Simulation summary

## Mg2HfO4 (Fd-3m)
r²SCAN results
vibrational free energy at 50 K: 70 meV/atom
vibrational free energy at 100 K: 69 meV/atom
vibrational free energy at 200 K: 62 meV/atom
vibrational free energy at 298 K: 48 meV/atom
vibrational free energy at 600 K: -31 meV/atom
vibrational free energy at 1000 K: -190 meV/atom